DFT results

N3SO2F [Cc]
functional: TASK
excess of the minimum direct energy gap over E$_{g}$ (DFT, TASK functional): 0.05 eV

RbAgHfSe$_{3}$ [Cmcm]
functional: TASK
excess of the minimum direct energy gap over E$_{g}$ (DFT, TASK functional): 0.00 eV

zinc thiogallate [P$\bar{4}$2m]
functional: TASK
excess of the minimum direct energy gap over E$_{g}$ (DFT, TASK functional): 0.00 eV

MgCd$_{4}$Se$_{5}$ [I$\bar{4}$]
functional: TASK
excess of the minimum direct energy gap over E$_{g}$ (DFT, TASK functional): 0.00 eV

tetragonal ZrOS [P4/nmm]
functional: TASK
excess of the minimum direct energy gap over E$_{g}$ (DFT, TASK functional): 0.00 eV

Rb$_{2}$Ag$_{2}$SnTe$_{4}$ [Ibam]
functional: TASK
excess of the minimum direct energy gap over E$_{g}$ (DFT, TASK functional): 0.00 eV

1T-zirconium diselenide
functional: TASK
excess of the minimum direct energy gap over E$_{g}$ (DFT, TASK functional): 0.71 eV

Rb2CuTaTe4 [Fddd]
functional: TASK
excess of the minimum direct energy gap over E$_{g}$ (DFT, TASK functional): 0.25 eV

HgGa$_{4}$Sb$_{4}$Te [Cm]
functional: TASK
excess of the minimum direct energy gap over E$_{g}$ (DFT, TASK functional): 0.00 eV

BaY2F8 [C2/m]
functional: TASK
excess of the minimum direct energy gap over E$_{g}$ (DFT, TASK functional): 0.09 eV

CdSc$_{2}$S$_{4}$ [Fd$\bar{3}$m]
functional: TASK
excess of the minimum direct energy gap over E$_{g}$ (DFT, TASK functional): 0.00 eV

cesium cadmium triiodide [P6$_{3}$/mmc]
functional: TASK
excess of the minimum direct energy gap over E$_{g}$ (DFT, TASK functional): 0.01 eV

strontium zinc oxide [Pnma]
functional: TASK
excess of the minimum direct energy gap over E$_{g}$ (DFT, TASK functional): 0.00 eV

K$_{3}$Ta$_{3}$O$_{6}$(BO$_{3}$)$_{2}$ [P$\bar{6}$2m]
functional: TASK
excess of the minimum direct energy gap over E$_{g}$ (DFT, TASK functional): 0.07 eV

BaCu$_{2}$O$_{2}$ [I4$_{1}$/amd]
functional: TASK
excess of the minimum direct energy gap over E$_{g}$ (DFT, TASK functional): 0.00 eV

ZnInPSe [R3m]
functional: TASK
excess of the minimum direct energy gap over E$_{g}$ (DFT, TASK functional): 0.00 eV